Calculated properties

monoclinic ZrO2 (P21/c), interstitial F next to interstitial H, charge -1, spin 1/2, about C1 symmetry, nucleus: Zr with 7 O at 2.06 to 2.28 Å, 3.34 Å from the atom with the most spin
functional: PBEsol on HSE06 geometries
remark: not checked against measurements; this charge is never the stable one
quadrupole coupling eQVzz/h of ⁹¹Zr: -20.3 MHz

ordered Hf0.5Zr0.5O2 (#7), Fe_{Hf} center, polar orthorhombic phase, Hf and Zr in alternate (001) planes, charge -1, spin 5/2, about C1 symmetry, nucleus: Zr with 7 O at 2.02 to 2.29 Å, 3.59 Å from the atom with the most spin
functional: PBEsol on HSE06 geometries
remark: not checked against measurements; the sign means little, as η is near 1
quadrupole coupling eQVzz/h of ⁹¹Zr: 21.1 MHz